Calculations on an R-type MoSi2N4 bilayer with AbBcBbA BcCaCcB stacking (8 GPa out-of-plane compression, bottom-to-top site notation, anions capitalized) with LDA (remark: not checked against measurements) yield an E_v vs. top-surface vacuum level of -4.960 eV and a conduction-band minimum (CBM) measured from the upper-surface vacuum level of -3.747 eV.

Calculations on a bilayer of PtSSe (S-Pt-Se from the bottom) in AbC BcA stacking (stacking sequence read from the bottom up, capital letters denote anions) with optB86b-vdW (remark: not checked against measurements) yield an E_v vs. top-surface vacuum level of -5.132 eV and a conduction-band minimum (CBM) measured from the upper-surface vacuum level of -4.307 eV.

Calculations on a SnS-type SnSiSSe monolayer in which Si and Se sit on the upper side and Sn and S on the lower side (energy-minimized from a polar starting model) with r²SCAN (remark: not checked against measurements; another form is lower than the polar one) yield an E_v vs. top-surface vacuum level of -5.533 eV and a conduction-band minimum (CBM) measured from the upper-surface vacuum level of -4.280 eV.

With optB86b-vdW, we obtain for a van der Waals heterostructure of monolayer ZrS2 on polar monolayer Al2Se3 (α-In2Se3 structure) (1×1/1×1 stacking, polar layer strained to match, polarization pointing toward ZrS2 on its tetrahedral side) (remark: not checked against measurements; rough, as the gap is nearly or fully closed) an E_v vs. top-surface vacuum level of -5.446 eV and a conduction-band minimum (CBM) measured from the upper-surface vacuum level of -5.488 eV.

With optB86b-vdW, we obtain for AbC BaC-stacked PtSSe on SnS2, with PtSSe ordered S-Pt-Se from the bottom (site order bottom to top, uppercase = anion, coherently strained layers) (remark: not checked against measurements) an E_v vs. top-surface vacuum level of -5.541 eV and a conduction-band minimum (CBM) measured from the upper-surface vacuum level of -4.900 eV.

Calculations on an antiparallel bilayer of MgBr2 in AbC AcB stacking (sites lettered from the bottom, anions in capitals) with rev-vdW-DF2 with spin-orbit coupling (remark: not checked against measurements) yield a vacuum-aligned VBM at Γ (upper-side vacuum) of -7.308 eV, a fraction of the VBM probability density in layer 1 from the bottom of 48 %, a fraction of the VBM probability density in layer 2 from the bottom of 52 %, a zone-center conduction-band minimum (CBM) measured from the upper-surface vacuum level of -2.944 eV, a layer-resolved CBM weight (layer 1, numbered bottom to top) of 50 % and a layer-resolved CBM weight (layer 2, numbered bottom to top) of 50 %.

Calculations on monolayer AgInP2Se6 with a CuInP2S6-type structure (P↓, relaxed from a polar initial configuration) with r²SCAN (remark: not checked against measurements; it has no polar well) yield an E_v vs. top-surface vacuum level of -5.631 eV and a conduction-band minimum (CBM) measured from the upper-surface vacuum level of -4.339 eV.

Calculations on AbC BaC-stacked SnSSe on ZrSe2, with SnSSe ordered S-Sn-Se from the bottom (site order bottom to top, uppercase = anion, coherently strained layers) with rev-vdW-DF2 (remark: not checked against measurements) yield an E_v vs. top-surface vacuum level of -5.559 eV and a conduction-band minimum (CBM) measured from the upper-surface vacuum level of -5.367 eV.